DFT results

Q: What does r2SCAN on HSE06 geometries give for Zr(Y)-O(i) in bixbyite yttrium oxide (charge 0, spin 1/2, on the Y site with 6 O at a mean 2.28 Å, about C1 symmetry, nucleus: Y with 7 O at 2.23 to 2.52 Å, 2.52 Å from the atom with the most spin) (remark: this charge is never the stable one; the isotropic part lacks core polarization)?
A: The isotropic ⁸⁹Y hyperfine coupling a is 0.48 MHz and the axial ⁸⁹Y hyperfine coupling b (A∥ = a + 2b) is -1.41 MHz.

Task: estimate the PBEsol on HSE06 geometries result for Y(Al)-Zr(Al) in α-alumina (R-3c) (charge 0, spin 1/2, about C3 symmetry, nucleus: Y with 6 O at 2.08 to 2.28 Å, part of the defect, 2.86 Å from the atom with the most spin) (remark: hardly checked against measurements for such a metal; the isotropic part lacks core polarization).
Answer: isotropic ⁸⁹Y hyperfine coupling a -11.3 MHz and axial ⁸⁹Y hyperfine coupling b (A∥ = a + 2b) -1.29 MHz

Task: estimate the DD-PBE0 on HSE06 geometries result for La(Hf)-Y(Zr) in HZO (HfZrO4) (Pc) (polar orthorhombic phase, Hf and Zr in alternate (001) planes, charge -1, spin 1/2, about C1 symmetry, nucleus: Y with 7 O at 2.16 to 2.37 Å, part of the defect, 6.97 Å from the atom with the most spin) (remark: this charge is never the stable one; the defect's images may have set the spin's place; the isotropic part lacks core polarization).
Answer: isotropic ⁸⁹Y hyperfine coupling a 0.10 MHz and axial ⁸⁹Y hyperfine coupling b (A∥ = a + 2b) -0.02 MHz

Task: estimate the DD-PBE0 on HSE06 geometries result for Y(La)-V(O) in hexagonal lanthanum oxide (P-3m1) (charge -1, spin 1/2, on the O site with 6 La at a mean 2.73 Å, about C1 symmetry, nucleus: Y with 6 O at 2.22 to 3.05 Å, part of the defect, 5.19 Å from the atom with the most spin) (remark: this charge is never the stable one; the defect's images may have set the spin's place; the isotropic part lacks core polarization).
Answer: isotropic ⁸⁹Y hyperfine coupling a -1.89 MHz and axial ⁸⁹Y hyperfine coupling b (A∥ = a + 2b) -1.02 MHz